DFT results

According to AFQMC, rhombohedral COSe (space group #160) has a cohesive energy (E<sub>coh</sub>) of 4.628 eV/atom.